First-principles data

We ran r²SCAN on a lead-on-ruthenium substitution (Pb_Ru) in Ba2LaRuO6 (R-3) (1 out of 4) (remark: not the ground state) and found that its cell parameter a is 6.133 angstrom, its c lattice constant is 14.79 angstrom, its average distance from the impurity site to the 6 nearest atoms is 2.158 angstrom and its relative change in volume per atom is 2.370 %.
When Ca3Ni2Ga3 (C2/m) is calculated with r²SCAN, the cell parameter a is 16.17 angstrom, the b lattice parameter is 4.099 angstrom, the c lattice constant is 5.120 angstrom, the density ρ is 4.425 g cm⁻³, the average nearest-neighbor distance ⟨dNN⟩ is 2.635 angstrom and the conventional-cell β is 99.02 deg.
When the (001) surface of Sr2LaF8 (Immm) (18.2 Å film) is calculated with r²SCAN, the average nearest-neighbor distance ⟨dNN⟩ is 2.427 angstrom, the distance between the top and bottom atomic planes of the slab is 16.06 angstrom and the shortest interatomic distance d_min is 2.169 angstrom.
When CoS2O6F2 (P-3) is calculated with CAM-B3LYP, the computed largest Eg near the Fermi energy is 8.343 eV, the computed energy gap between occupied and unoccupied states is 8.343 eV and the largest on-site spin moment is 2.730 Bohr magnetons.
When the (110) surface of YbCeSe3 (Cmcm) (7.6 Å film) is calculated with GGA-PBEsol, the IP is 4.7 eV.
When the (110) facet of YInBi2 (P4/mmm) (d_slab = 5.9 Å) is calculated with GGA-PBEsol, the surface energy per unit area is 0.5 J/m2.
We ran WC on the (010) surface of MgPt2Si2 (C2/m) (6.8 Å film) (remark: doubtful: it includes the strain energy of another functional's geometry) and found that its surface energy per unit area is 2.2 J/m2.
When Zr2Ni3Sn2 (R3m) is calculated with GGA-PBEsol, the electronic density of states near the Fermi level (within about 0.2 eV) is 0.492 states/eV per atom.
We ran PET-MAD-S 1.6 (machine-learned potential) on ordered Na0.5Li0.5NbSe2 (P-3m1) and found that its formation energy is -1.2 eV/atom.
We ran HSE on orthorhombic CaZrO3 (Pnma) and found that its computed bandgap energy is 5.6 eV.
When Sr3Au2Ga4 (C2/m) is calculated with SCAN+rVV10, the electronic density of states near the Fermi level (within about 0.2 eV) is 0.480 states/eV per atom.
We ran CHGNet 0.3.0 (machine-learned potential) on the (100) facet of BaAg2GaSn (P4/nmm) (d_slab = 7.1 Å) and found that its surface energy per unit area is 0.3 J/m2.